[LAK] TaSnTe4 [P3m1] (remark: doubtful: it includes the strain energy of another functional's geometry): E_f = -0.02 eV atom⁻¹
[r²SCAN] Ga2AlSbAs2 [Cm], -2% biaxial strain in the (001) plane (remark: doubtful): average electron effective mass = 0.08 m_e
[GGA-PBEsol] ZnB2CSi [Pmn21]: maximum first-shell bond length around silicon = 2.103 Å
[GGA-PBE] Co2Ti4Si2Ge3 [Ibam]: atomic volume = 14.2 Å³/atom
[DFT-LDA] WS2, 2D form: directionally averaged hole effective mass (harmonic mean) = 0.418 m_e, average in-plane Young's modulus of the sheet = 153.2 N/m
[r²SCAN+rVV10] Zr3Cu4Ge2 [P-62m], under uniaxial strain of +2% in the [1-100] direction: theoretical band gap = 0.00 eV
[GGA-PBEsol] NbWAl6 [P4/mmm], under an applied pressure of 8 GPa: lowest ω_opt(Γ) (< 0 if imaginary) = 132.2 cm⁻¹
[MACE-MPA-0 (machine-learned potential)] Hf3NbO8 [P-4m2] (remark: without LO-TO splitting): ω_max(Γ) = 682 cm⁻¹
[non-SCC DFTB (tight binding)] beta-tridymite SiO2 [P63/mmc], +1.2% uniaxial strain along [11-20]: E_strained − E_unstrained = 1.116 meV atom⁻¹, uniaxial stress (tension positive) = 1.839 GPa
[GGA-PBEsol] TaW2Mo2C5 [P3m1], P3m1-type order, 20% pairs of dissimilar atoms: atomic volume = 10.4 Å³/atom
[r²SCAN] LiFeCO4 [Pnma]: magnetic moment per atom = 0.00 μ_B/atom
[PET-OMAD-S (machine-learned potential)] CaCdAsBr [Pmm2], under an applied pressure of 2 GPa: lowest ω_opt(Γ) (< 0 if imaginary) = 13.44 cm⁻¹